First-principles data

Q: What does r2SCAN give for LaCoNi4 (Cmmm) (remark: doubtful: it includes the strain energy of another functional's geometry)?
A: The mixing energy relative to LaNi5 and LaCo5 in the P6/mmm structure is 5.495 meV atom⁻¹.